Computed values

A-lanthanum oxide, nitrogen incorporated on the oxygen sublattice complexed with germanium incorporated on the lanthanum sublattice, charge +1, spin 1/2, on the O site with 4 La at a mean 2.39 Å, about C1 symmetry, nucleus: La with 6 O at 2.33 to 2.64 Å and 1 N at 3.26 Å, 3.26 Å from the atom with the most spin; r²SCAN on HSE06 geometries (remark: this charge is never the stable one; the isotropic part lacks core polarization); A_iso(¹³⁹La) -6.63 MHz; anisotropic HF constant b of ¹³⁹La (defined by A∥ = a + 2b) 0.76 MHz
ZrSSe (S-Zr-Se from the bottom) on ZrS₂ bilayer with the ZrS₂ layer on AbC and the ZrSSe layer on CbA sites, anion positions in capital letters, lowest plane first, strained to remove the lattice mismatch; HSE06-D3(BJ) on r²SCAN+rVV10 geometries (remark: not checked against measurements); electrostatic potential of the top vacuum region relative to the bottom one -46.6 mV
wurtzite Zn₀.₆₇Mg₀.₃₃O(0001) thin-film capacitor with its top and bottom Au(111) electrodes shorted together, 8 cation layers thick, ordered alloy with minority cations in zigzag chains, fcc Au strained to match the film, abrupt interfaces, single domain; r²SCAN+rVV10 (remark: not checked against measurements; an electrode reconstructed); electric field in the film perpendicular to the interfaces (positive in the polarisation direction) -3.5 MV/cm
magnesium oxide (MgO), scandium incorporated on the magnesium sublattice complexed with lithium incorporated on the magnesium sublattice, charge 0, atom: Sc with 6 O at 2.06 to 2.15 Å, part of the defect; PBEsol ΔSCF on r²SCAN geometries (remark: such values missed their lab check, which had only other elements); Sc 2p binding energy minus that of scandium substituting for magnesium in charge state +1 -0.47 eV